r2SCAN run on monoclinic MgYAg₆ (C2/m, #12), neutral vacancy on the yttrium sublattice, 32-site supercell finished: mean density of states in a window of roughly ±0.4 eV centred on E_F = 0.374 states/eV per atom
HSE06 run on orthorhombic WMoRuIr (Pmmm, #47) finished: mean density of states in a window of roughly ±0.4 eV centred on E_F = 0.614 states/eV per atom